First-principles data

At the rev-vdW-DF2 level, H₂O* → OH* + H* on Ir(111) at a MeCp precoverage of 1.9 nm⁻² (1.61 nm² surface supercell) shows a stretched O-H bond length in the TS geometry (bond breaking) of 1.43 Å, an absolute value of the transition-state imaginary frequency, frozen slab of 1006 cm⁻¹, a net atomic Bader charges summed over the adsorbate in the transition state of -0.24 e and an E_ZPE(TS) − E_ZPE(IS) of -0.14 eV.